DFT results

TASK gives the (100) surface of Ge2Si (Cmc21) (11.8 Å film, hydrogen-capped) an ionization potential of 4.50 eV.
optB88-vdW gives the Lu_Y defect (next to 2 Ir and 4 Te) in Y4IrTe3 (Cmmm, no. 65) (1 of 16 replaced) a density of states within about 0.4 eV of the Fermi level of 0.629 states/eV per atom.
r2SCAN+SOC predicts that Al substituting for Zn in AgZnGa (I4mm) (1 in 9) (remark: doubtful) has a substitution energy of 0.16 eV.
PBEsol gives the Nb_Mo defect (next to 6 Ge and 4 Si) in WMo2Ge3Si3 (Cm, no. 8) (1 of 6 replaced) a substitution energy of -0.20 eV.
SOGGA11 gives a neutral Sc-on-Tl antisite (site 2 of 2) in ScTl2InBr6 (R3) (30-atom cell) a net spin moment of the cell of 2 μB and a largest spin moment on one atom of 0.613 μB.
MACE-MPA-0+D3(BJ) (machine-learned potential) gives In2Sb4Te9 (Cm, no. 8) an energy of formation of -0.18 eV per atom.
vdW-DF2 gives a (110)-oriented TiNb surface (I4/mmm, no. 139) (film 8.2 angstroms in thickness) a work function of 3.91 eV.
HSE06 gives the Zn_Hf⁰ defect in HfTiIr2Co2Zn2 (P-4m2, no. 115) (pure-element reservoirs, 32-atom supercell) (remark: doubtful: it includes the strain energy of another functional's geometry) a defect formation energy of 2.30 eV.
PBEsol predicts that MgY2ZnCd3 (Cm, no. 8) has a volume of 22.4 Å³ per atom.
LDA gives Mg2Zn2SiGeO8 (Cm, no. 8) (remark: doubtful: it includes the strain energy of another functional's geometry) an energy of formation of -2.29 eV per atom.
r2SCAN+SOC gives the Hf_Sc defect in La3Sc2Ge3 (P63/mcm, no. 193) (1 of 8 replaced) (remark: doubtful: it includes the strain energy of another functional's geometry) a substitution energy of 0.82 eV.
r2SCAN+SOC gives the (100) surface of Pt8Ge (I4/mmm) (12.4 Å film) a work function of 5.12 eV.